Simulation summary

With r2SCAN on r2SCAN+rVV10 geometries, we obtain for a surface Hf atom (bonded to 3 F and 3 O, and to Cl of the adsorbate; 2.6 Å below the adsorbate-free surface's top heavy atom) beside intact adsorbed TiCl4 on amorphous HfO2 with 6.7 F per nm² (coverage 0.84 per nm²) (remark: one small patch, and a learned potential made the glass; the surface is metastable, as it has a lower form; a bond of the surface opens) an initial-state Bader charge of Hf (no core hole) of 2.70 e and a Bader charge of Hf with the core hole (hole charge included) of 2.87 e.